* CrZrCN [R3m, no. 160], (0001) biaxial strain, ε = -1.5%: r2SCAN+rVV10 (remark: not the ground state) total magnetic moment per atom 0.67 μ_B/atom